Computed values

With r²SCAN+rVV10, we obtain for C2H6 adsorbed on the clean p(2×2) Si0.5Ge0.5(100) surface with buckled dimers (coverage 0.82 per nm², intact) (remark: this method missed its lab check; one random arrangement of the alloy) an adsorption energy (negative if bound) of -0.28 eV.